Calculated properties

Within r²SCAN+D3(BJ), VOBr<sub>2</sub> (Immm) (ferromagnetically ordered) is found to have a ΔH<sub>f</sub> of -1.7 eV atom⁻¹.

SnMg<sub>2</sub>GeO<sub>6</sub> (C2/m) was studied in r2SCAN, where its ΔH<sub>f</sub> equals -2.2 eV atom⁻¹.